Calculations on Sn1 Ti6 Zn1 (space group Pm-3) with r²SCAN yield a largest atomic moment of 0.55 μB, a magnetisation of 0.00 T, a size of the spin polarisation at Fermi level of 0.00 % and a lead of parallel spins over the best other order of -10 meV per magnetic atom.